Simulation summary

## monoclinic GeSbP (space group Pm), at a temperature of 300 K
r2SCAN+rVV10 results
median mean free path of heat-carrying phonons: 91 nm
median vg (heat carriers): 2.0 km s⁻¹
median phonon lifetime (heat-carrying modes): 54 ps

## BaMgO2 (space group P3121), at 300 K
r²SCAN results
median mean free path of heat-carrying phonons: 68 nm
median vg (heat carriers): 2.7 km s⁻¹
median phonon lifetime (heat-carrying modes): 24 ps

## rhombohedral GeAs (space group R3m), at a temperature of 600 K
r2SCAN+rVV10 results
median mean free path of heat-carrying phonons: 67 nm
median vg (heat carriers): 2.4 km s⁻¹
median phonon lifetime (heat-carrying modes): 25 ps

## monoclinic RbNa₇Co₂O₆ (space group C2/m), at a temperature of 300 K
r2SCAN+U results
median mean free path of heat-carrying phonons: 2.5 nm
median vg (heat carriers): 2.0 km s⁻¹
median phonon lifetime (heat-carrying modes): 1.3 ps

## hexagonal CaAuAs (space group P6₃/mmc), at a temperature of 300 K
r²SCAN results
median mean free path of heat-carrying phonons: 16 nm
median vg (heat carriers): 1.7 km s⁻¹
median phonon lifetime (heat-carrying modes): 9.2 ps

## tetragonal LaUO₂Cl₂ (space group P4mm), at a temperature of 600 K
r2SCAN+U results
median mean free path of heat-carrying phonons: 3.9 nm
median vg (heat carriers): 2.2 km s⁻¹
median phonon lifetime (heat-carrying modes): 2.1 ps

## monoclinic Ca₂MnGeO₆ (space group P2₁/c), at a temperature of 300 K
r2SCAN+U results
median mean free path of heat-carrying phonons: 34 nm
median vg (heat carriers): 4.4 km s⁻¹
median phonon lifetime (heat-carrying modes): 7.9 ps

## rhombohedral CuCrSe₂ (space group R3m), at a temperature of 300 K
r²SCAN results
median mean free path of heat-carrying phonons: 54 nm
median vg (heat carriers): 2.4 km s⁻¹
median phonon lifetime (heat-carrying modes): 21 ps